First-principles data

Calculations on GaClBr2 (P1, #1) with rVV10 yield a heat of formation of -1.1 eV atom⁻¹.